Si2Cl6 adsorbed on Si(100)-(2×1), with one OH and one H on each dimer, and every OH on the same side of the row, coverage 0.85 per nm², intact; r2SCAN+rVV10; E_def,surf 0.08 eV; adsorbate deformation energy 0.13 eV; adsorbate-surface interaction energy E_int at the adsorbed geometry -0.82 eV; Ec^nl contribution to E_ads -0.46 eV
octafluorocyclobutane adsorbed on bare α-quartz SiO2(0001), closed by siloxane bridges, molecularly adsorbed at 0.70 per nm²; r2SCAN+rVV10; E_def,surf 0.00 eV; adsorbate deformation energy 0.01 eV; adsorbate-surface interaction energy E_int at the adsorbed geometry -0.35 eV; Ec^nl contribution to E_ads -0.25 eV
Zn(iPr)2 adsorbed on hydroxylated α-Al2O3(0001), with 15.3 bridging OH per nm², coverage 0.73 per nm², intact; r2SCAN+rVV10; E_def,surf 0.11 eV; adsorbate deformation energy 0.49 eV; adsorbate-surface interaction energy E_int at the adsorbed geometry -1.53 eV; Ec^nl contribution to E_ads -0.48 eV
SiH3(NMe2) adsorbed on fluorinated monoclinic HfO2(-111), with 18.3 F per nm², coverage 0.76 per nm², intact; r2SCAN+rVV10 (remark: the surface is metastable, as it has a lower form; a bond of the surface opens); E_def,surf 1.36 eV; adsorbate deformation energy 0.39 eV; adsorbate-surface interaction energy E_int at the adsorbed geometry -2.62 eV; Ec^nl contribution to E_ads -0.53 eV